Computed values

TASK on r²SCAN geometries predicts that rhombohedral InGaZnO₄ (R3m) with Ti substituting for 11.1% of the Zn (1.4×10²¹ dopants per cm³) (non-SOC calculation, crystal with distinct Ga and Zn layers, ordered array of charge-neutral dopants, undoped lattice constants from r2SCAN) (remark: not checked against measurements; the Fermi level is uncertain) has a Fermi level relative to the conduction band minimum of 1.215 eV.
DFT-HSE06 gives N on O's site next to Si on In's site in bixbyite In2O3 (Ia-3) (charge +1, spin 1/2, on the In site with 6 O at a mean 2.19 Å, about C1 symmetry, nucleus: In with 1 N at 2.12 Å and 4 O at 2.17 to 2.22 Å, 2.12 Å from the atom with the most spin) (remark: this charge is never the stable one; the isotropic part lacks core polarization) an indium-115 isotropic HFC constant of -260 MHz and an axial component of the ¹¹⁵In hyperfine tensor, (A∥ − a_iso)/2 of -3.58 MHz.
DFT-r2SCAN predicts that near-interface V_O in a HfO₂/SiO₂/Si(001) heterostructure (2.6 Å into the amorphous SiO2 from interface 3, the second interface of SiO2 with HfO2, at a site bonded to 1 Hf + 1 Si) (remark: one site in one model; one charge is only metastable; the same calculation in HSE06 missed its lab check) has a (+2/+1) charge transition level above the Si VBM of -0.03 eV.
rev-vdW-DF2//r²SCAN+rVV10 predicts that the ligand transfer F* + AlCl(CH3)2 → CH3* + AlFCl(CH3), which hands CH3 to a top Y atom (originally bonded to 8 F) on YF3(010) (1.66 nm² cell) (remark: r2SCAN+rVV10 missed its lab check on barriers; a higher saddle may lie on the way; a lower path may exist) has an intrinsic barrier from the adsorbed state of 1.47 eV, an energy of the transition state relative to the isolated reactants of 0.18 eV, a reverse barrier height referenced to the adsorbed products of 1.07 eV and an overall activation energy with desorption included, taken as the largest climb from any state to a later one of 2.22 eV.
r²SCAN-D4//ωB97X-D3(BJ) gives the gas-phase dissociative ionization e⁻ + SnCl3(OiPr) → SnCl3 + OiPr⁺ (rearranged) + 2 e⁻ (remark: not checked against measurements) a 0 K thermochemical limit for the reaction of 8.60 eV.
RPBE//rev-vdW-DF2 gives ring opening of adsorbed cyclo[C(CH₂CH₃)(O)CHCHCHCH] to CH₃CH₂C(O)CHCHCHCH* on Ir(111) an energy barrier for the surface reaction from the adsorbed initial state of 0.75 eV.
DFT (LDA) predicts that HfO₂ with the monoclinic P21/c structure, Mg acceptors on 3.12% of the cation sublattice, O-site vacancies (1.56%) providing charge compensation (polar-phase (111) in-plane lattice, ε∥ = -2%, this phase in its lowest-energy epitaxial orientation, single quasirandom Hf₃₁MgO₆₃ supercell) (remark: not checked against measurements; the monoclinic phase is strongly distorted) has a mean static dielectric constant at fixed strain of 20.0, an εzz(0) at fixed strain, z along the film normal, long axis ≈55° and twofold axis ≈55° from z, z within its acute angle of 19.5, an ε∞ (mean) of 4.91, a lowest eigenvalue of the clamped static dielectric tensor of 15.3, an intermediate principal static dielectric constant at constant strain of 19.4 and a largest principal static relative permittivity ε^S of 25.5.
r²SCAN+rVV10 predicts that aluminum- and fluorine-doped HfO₂ in the nonpolar Pbcn o-phase (6.25% of cation sites and 3.12% of anion sites, respectively) (stress-free, Hf₃₀Al₂O₆₂F₂ SQS supercell, one configuration) has an effective number of nearest neighbors of F of 2.8 and a mean bond length at F sites of 2.193 Å.
DFT (LDA) predicts that Ruddlesden-Popper Sr5Ti4O13 ((001) film at +0.5% biaxial strain, space group C2/c) (remark: not checked against measurements) has an elastic strain energy relative to the stress-free state of 12.7 meV per formula unit and an avg. in-plane stress (tensile +, compressive −) of 1.4 GPa.
LAK on r²SCAN geometries predicts that an O atom (bonded to 2 Ga and 1 Zn; 3.02 Å from the defect) at an O vacancy (charge 0; the missing O was bonded to 2 In and 1 Ga; nearest metals Ga at 1.6 Å, In at 1.8 Å, In at 2.4 Å, Ga at 3.4 Å and In at 3.6 Å) in amorphous InGaZnO4 of low density (4.75 g/cm³) (remark: such values missed their lab check; a learned potential made the glass) has a C_Q(¹⁷O) of 4.72 MHz.
CCSD(T)//ωB97X-D3(BJ) gives the gas-phase dissociative electron attachment e⁻ + BH(NMe3) → B(NMe3) + H⁻ (remark: not checked against measurements; a ground state's spin is unsure) a 0 K thermochemical limit for the reaction of 2.92 eV.
r²SCAN+rVV10 predicts that wurtzite Al0.67Sc0.33N with B on 8.33% of the cation sites ((0001) film at -3% biaxial strain, one quasi-random Al28Sc16B4N48 cell) has a mean Born effective charge of Al, ⊥ c of 2.63 e, a mean Z*∥(Al), parallel to c of 2.73 e, a mean Born effective charge of Sc, ⊥ c of 3.16 e, a mean Z*∥(Sc), parallel to c of 3.28 e, a mean Born effective charge of B, ⊥ c of 2.41 e and a mean Z*∥(B), parallel to c of 2.41 e.
transition-state theory on r²SCAN+rVV10 predicts that one Ar atom in amorphous sp²-BN (one amorphous cell, at its B9N9 ring bottleneck, nearest atom 2.13 Å from the center in the gas-free matrix, minimum penetrant–matrix distance Ar–N 2.53 Å) (remark: not checked against measurements; the glass is a bond-switching model; bonds of the glass change; uncertain by an order of magnitude or more; a real film may be far more permeable) has a base-10 logarithm of the gas permeability of that cell in mol/(m·s·Pa) at 25 °C in the dilute limit of -40.2, a base-10 logarithm of the gas permeability of that cell in mol/(m·s·Pa) at 200 °C in the dilute limit of -30.6 and a base-10 logarithm of the gas permeability of that cell in mol/(m·s·Pa) at 400 °C in the dilute limit of -25.7.
r²SCAN+rVV10 with HSE06 band edges predicts that Zr on the Mo site (Zr(Mo)) in 2H-MoSe₂ (P6₃/mmc, No. 194) (remark: less sure for a partly filled d or f shell; a lower state may be missing) has an acceptor ionization energy (0/-) of 0.33 eV and a (0/-) charge transition level below the CBM of 1.06 eV.
ωB97M-V//ωB97X-D3(BJ) predicts that the dissociative attachment process e + TaCl₃Br₂ → Cl + TaCl₂Br₂⁻ in the gas phase (remark: not checked against measurements) has a 0 K thermochemical limit for the reaction of 1.39 eV.
LAK on r²SCAN geometries gives an O atom (bonded to 3 In and 1 Zn; 2.26 Å from the defect) at interstitial H (charge -1; as a hydroxyl; nearest metals Zn at 2.3 Å, In at 2.4 Å, In at 2.7 Å, In at 2.8 Å and In at 3.0 Å) in amorphous mixed oxide of indium, gallium and zinc in the atomic proportions 3:1:2 (remark: such values missed their lab check; a learned potential made the glass; metals trap two of the electrons, and in HSE06 such forms are almost never as stable as charge +1; includes a lasting rearrangement of the glass) a C_Q(¹⁷O) of 1.15 MHz.
r²SCAN+rVV10//rev-vdW-DF2 predicts that Ti(C₂H₄)F₃* → TiF₃* + C₂H₄* on Al-terminated γ-TiAl(110) (remark: this method puts whole depositions too far uphill; the energy of spin polarization is rev-vdW-DF2's; the slab's lower magnetic state isn't used) has a surface reaction energy ΔE, each adsorbate in its own cell of 0.74 eV.
scalar-relativistic r²SCAN gives the He–Al pair (neutral atoms, isolated) (lowest-lying state found, measured from the free-atom dissociation limit) (remark: not checked against measurements) an interaction energy ΔE_int at 1.2 Å of 4.480 eV, an interaction energy ΔE_int at 1.3 Å of 3.121 eV, an interaction energy ΔE_int at 1.4 Å of 2.248 eV, an interaction energy ΔE_int at 1.5 Å of 1.669 eV, an interaction energy ΔE_int at 1.6 Å of 1.270 eV and an interaction energy ΔE_int at 1.8 Å of 0.770 eV.
r²SCAN+rVV10 gives the band of the C-H stretch of CH3 bonded to N (the 2nd highest in wavenumber of 3 such; 2 modes per cell) at the reacting site after the step SiMe3(NMe2) → SiMe3* + NMe2* on pristine α-Al₂O₃(0001) (lateral cell size 1.4 nm²) (remark: such values missed their lab check in r2SCAN+rVV10; the product may have lower forms) an intensity-weighted band center in the harmonic approximation of 2925 1/cm, an anharmonic wavenumber estimated from a Morse potential of 2795 1/cm and a ν̃_harm with H replaced by ²H of 2152 1/cm.
DFT (LDA) predicts that AbC AcB-stacked antiparallel bilayer PtSe₂ (P⊥ = 8 GPa, sites bottom → top, anions uppercase) (remark: not checked against measurements) has a perpendicular distance between facing atomic planes of neighbouring layers of 2.243 Å, a Δφ (electrostatic potential in vacuum, above minus below) of 152.4 mV, an in-plane rigid-layer mode frequency of 32.4 1/cm, an interlayer breathing mode frequency in the rigid-layer approximation of 60.3 1/cm and an interlayer electrostatic potential difference (top minus bottom, averaged over each layer's atoms) of 136.4 mV.
rev-vdW-DF2//r²SCAN+rVV10 predicts that the reaction S (adatom) + Ge (top layer) → S (top layer) + Ge (adatom) (an adatom's exchange into the top layer) on clean Si(001)-2×1, with its top layer of Ge (2.36 nm² cell) (remark: not checked against measurements; a spin crossing wasn't calculated; its electronic state is in doubt) has an activation energy Ea of 0.74 eV and a backward reaction barrier of 1.41 eV.
RPBE//rev-vdW-DF2 predicts that CN adsorbed on Co/Si-terminated CoSi(100) (simulation cell of 1.17 nm² in the surface plane) (remark: not checked against measurements; the surface itself rearranges; at best metastable in rev-vdW-DF2) has an adsorbate formation energy, averaged over all adsorbates at 12.8/nm², with respect to CH₄(g), NH₃(g) and H₂(g) of 3.73 eV.
transition-state theory on HSE06-D3(BJ)//r²SCAN+rVV10 predicts that the reaction O-H* + Ru(tmm)(CO)3 → O-Ru(CO)3(tmm·H)* (Ru(tmm)(CO)3 = tricarbonyl(trimethylenemethane)ruthenium) at a full inhibitor layer of (dimethylamino)trimethylsilane (bound by SiMe3(NMe2) + H* → SiC3H9* + C2H7N; 3.0 per nm²), less one molecule per cell, on hydroxylated monoclinic ZrO₂(1̄11) facet bearing 4.5 bridging OH groups per square nanometer (10 Pa gas pressure, 1.33 nm² cell) (remark: not checked against measurements; with estimated vibrations) has an Arrhenius activation energy at 250 °C, relative to the adsorbed state of 1.35 eV, a log k (base 10, k in s⁻¹) for the surface reaction from the adsorbed state at 250 °C of 0.1, a log10 of the rate constant of the reverse reaction in s⁻¹ at 250 °C of 8.2 and a log10 of forward reaction events per site per second at 250 °C, disregarding the reverse reaction of -5.0.
ωB97M-V/C-PCM//B3LYP-D4 predicts that the cleavage of the W–O bond by aqueous OH⁻ in the WO₂(OH)-OWO₂OH cluster model of WO₃ (6 additional explicit water molecules, 1 M etchant, hydrolysis) (remark: this method missed its lab check; includes the metal's uptake of water; the metal may hold too few waters; forms with a further bridge, which can be much lower, were left out) has a ΔGRC relative to isolated reactants (T = 25 °C) of -123.7 kJ mol⁻¹, a Gibbs energy of the activated complex for tungsten–oxygen bond rupture minus that of the isolated reactants at 25 °C of -109.3 kJ mol⁻¹ and a product-complex free energy at 25 °C, referenced to the free reactants of -110.4 kJ mol⁻¹.
LAK on r²SCAN geometries predicts that an In atom (bonded to 5 O; 3.08 Å from the defect) at interstitial H (charge +1; as a hydroxyl; nearest metals In at 2.6 Å, In at 2.6 Å, In at 2.7 Å, Ga at 2.8 Å and In at 3.0 Å) in amorphous mixed oxide of indium, gallium and zinc in the atomic proportions 4:2:3 (remark: such values missed their lab check, which had only other elements; a learned potential made the glass) has a quadrupole coupling constant C_Q of ¹¹⁵In of -161 MHz.
DFT-r2SCAN predicts that F on O's site in amorphous In-Ga-Zn oxide (In:Ga:Zn = 2:2:1) (at an O site originally bonded to In at 2.12 Å, Zn at 2.13 Å, In at 2.19 Å, In at 2.25 Å, Fermi level at the conduction band minimum, against ½F2 and ½O2) (remark: a learned potential made the glass; not checked against measurements; one site in one model) has a formation energy at charge +1 of -1.70 eV.
LAK on r²SCAN geometries gives an O atom (bonded to 3 In and 1 Ga; 3.67 Å from the defect) at an O vacancy holding one H (charge -1; as H on metal; the missing O was bonded to 1 In and 2 Zn; nearest metals Zn at 1.9 Å, Zn at 2.2 Å, In at 2.4 Å, In at 2.8 Å and Zn at 3.1 Å) in amorphous mixed oxide of indium, gallium and zinc in the atomic proportions 2:1:3 (remark: such values missed their lab check; a learned potential made the glass; it may ionize in a larger cell; metals trap two of the electrons, and in HSE06 such forms are almost never as stable as charge +1) a C_Q(¹⁷O) of -2.70 MHz.
HSE06 (relaxed in HSE06) gives O-site F in amorphous In-Zn mixed oxide ([In]:[Zn] = 2:1) (remark: a learned potential made the glass; not checked against measurements; the sites that gave a value needn't be typical) a width (standard deviation) of the distribution over sites of V_O filling energies (from half a molecule of F₂, charge going from 0 to +1, EF = E_CBM) of 0.58 eV.
DFT-PBEsol gives Ge-doped tetragonal Hf₀.₅Zr₀.₅O₂ (P42/nmc) with 25% of the cation sites substituted (stress-free, Hf₁₂Zr₁₂Ge₈O₆₄ SQS supercell, one configuration) (remark: not checked against measurements; the tetragonal cell is distorted, and is tetragonal only on average) a smallest pseudocubic lattice constant of 4.963 Å, a pseudocubic lattice parameter bpc, with apc ≤ bpc ≤ cpc of 5.013 Å and a pseudocubic long-axis length of 5.264 Å.
r²SCAN+rVV10 predicts that one HCl molecule in amorphous SiC:H with a hydrogen content of 42 at.% (simulation cell Si₄₀C₄₄H₆₀) (most stable site in a single supercell, center 2.25 Å from the nearest unperturbed host atom, shortest guest–host distance d(H–C) = 1.79 Å) (remark: not checked against measurements; the glass is a bond-switching model; for the intact gas, which may also react with the glass) has a gas insertion energy E_ins (w.r.t. the free gas, negative for binding) of -0.20 eV and a ΔZPE of dissolution of 0.05 eV.
spin-polarized r²SCAN+rVV10 on geometries relaxed without spin gives a shorted capacitor of tetragonal (P4mm) PbTiO3 (001) between SrO-ended SrRuO3(001) electrodes (21 cation planes thick, ending in TiO2, cubic perovskite SrRuO3 strained to fit the film, abrupt single-domain model) (remark: the same calculation in HSE06 missed its lab check; sensitive to spin; carriers spilled into the film in r2SCAN+rVV10, so barriers and fields reflect a pinned band edge, not the interface) an electron SBH at the interface on the tail side of the polarization vector of 1.35 eV, an electron barrier height for polarization directed toward the interface of -0.20 eV, a p-type Schottky barrier with polarisation pointing away from the interface of 0.59 eV and a Φp (P pointing toward the interface) of 2.14 eV.
transition-state theory on CCSD(T)//PBE0-D3(BJ) gives the gas-phase reaction TaEtF4 → TaHF4 + C2H4 (remark: not checked against measurements) a decadic logarithm of k∞ in s⁻¹ at a temperature of 200 °C of -3.6, a decadic logarithm of k∞ in s⁻¹ at a temperature of 300 °C of -0.8 and a decadic logarithm of k∞ in s⁻¹ at a temperature of 400 °C of 1.2.